Computed values

[HSE06@PBE] HfSnO4 (Pmn21): calculated E_gap = 3.75 eV
[RPBE] Zn7MnAs4 (P-42m), at 1 GPa: calculated E_gap = 0.00 eV
[HSEsol] In2Al2As3P (Amm2): calculated E_gap = 1.58 eV
[PW91] Cu3Ni (Pm-3m): calculated E_gap = 0.00 eV; vs expt.: Cu0.75Ni0.25 (alloy, Fm-3m): band gap 0 eV (metallic, no gap)
[LDA (VWN)] NiCu9Al2 (P-3m1), at 2.5 GPa: calculated E_gap = 0.00 eV
[optB88-vdW] Ba3Sn2Te7 (I4/mmm), at 2 GPa: calculated E_gap = 0.00 eV
[GW (G0W0@PBE)] Sn3PtS6Se2 (Cm), at 2 GPa: calculated E_gap = 1.27 eV
[HSE06@PBE] ordered W0.25Mo0.75O3 (Pm), [100] axis strained uniaxially by +1.2%: calculated E_gap = 3.19 eV